Computed values

a-SiO2 terminated by OH at an areal density of 4.1 nm⁻², band of the symmetric Si-O stretch of O bonded to two Si (mixed with the motion of the slab's own bonds; rock of CH2 bonded to C and Si; one mode per cell) at the reacting site before the step O-H* + O-Si(nPr)Cl2* → (O)2Si(nPr)Cl* + HCl (earlier: Si(nPr)Cl3 binds at O-H and loses Cl as HCl), A_cell = 1.5 nm²
functional: DFT (PBEsol)
remark: one small patch, and a learned potential made the glass
average length of the bonds undergoing the stretching vibration: 1.642 Å

(110)-oriented silicon with hydrogen surface termination outside the reaction site, band of the symmetric C-H stretch of CH3 bonded to Ge (one mode per cell) at the reacting site before the step CH3* + H* → CH4(g) (at two bonded surface atoms (Ge-CH3 and Ge-H)), A_cell = 1.3 nm²
functional: r2SCAN+rVV10
average length of the bonds undergoing the stretching vibration: 1.090 Å
bond-projected interatomic force constant in Cartesian coordinates: 31.1 eV/Å²

bare buckled-dimer Ge(100)-p(2×2) surface, band of the Hf-N stretch of N bonded to two C, Ge and Hf (mixed with the skeletal bend at N bonded to two C, Ge and Hf; skeletal bend at Ge bonded to three Ge and N; one mode per cell) at the reacting site after the step Hf(NMe2)4 → Hf(NMe2)3* + NMe2*, A_cell = 1.3 nm²
functional: rev-vdW-DF2
remark: the product may have lower forms
average length of the bonds undergoing the stretching vibration: 2.230 Å

clean Ru(0001) surface, band of the symmetric Ru-N stretch of NH bonded to three Ru (one mode per cell) at the reacting site after the step NH2* → NH* + H* (earlier: NH2 is adsorbed alone), A_cell = 1.0 nm²
functional: rev-vdW-DF2
remark: the product may have lower forms
average length of the bonds undergoing the stretching vibration: 2.011 Å

amorphous InGaZnO4 with 6.9 OH per nm², band of the Al-Cl stretch of Cl bonded to Al (one mode per cell) at the reacting site before the step O-AlCl2* + H2O → O-AlCl(OH)* + HCl (earlier: AlCl3 monomer binds at O-H and loses Cl as HCl), 1.2 nm² cell
functional: DFT (PBEsol)
remark: one small patch, and a learned potential made the glass
average length of the bonds undergoing the stretching vibration: 2.103 Å

β-Si3N4(0001) with 6.0 NH2 and 6.0 NH per nm², band of the antisymmetric N-H stretch of weakly hydrogen-bonded NH2 bonded to Hf and Si (the higher in wavenumber of 2 such; one mode per cell) at the reacting site after the step N-H* + N-Hf(NH2)3* → (N)2Hf(NH2)2* + NH3 (earlier: HfCl4 binds at N-H and loses Cl as HCl, then NH3 replaces the grafted group's Cl with NH2, releasing HCl (three times)), 1.5 nm² cell
functional: rev-vdW-DF2
remark: the product may have lower forms
average length of the bonds undergoing the stretching vibration: 1.023 Å

clean W(110) surface, band of the Mo-O stretch of O bonded to Mo and W (mixed with the W-O stretch of O bonded to Mo and W; one mode per cell) at the reacting site after the step MoO2Cl2 → MoOCl2* + O*, A_cell = 1.1 nm²
functional: rev-vdW-DF2
remark: the product may have lower forms
average length of the bonds undergoing the stretching vibration: 1.896 Å

Mo(110) with a (2×1) half-layer of O in threefold hollows, band of the antisymmetric N-H stretch of NH2 bonded to Mo and N (one mode per cell) at the reacting site after the step N2H4 → NHNH2* + H* (N2H4 dissociates at a bond to H), A_cell = 1.1 nm²
functional: DFT (PBEsol)
remark: the product may have lower forms
average length of the bonds undergoing the stretching vibration: 1.032 Å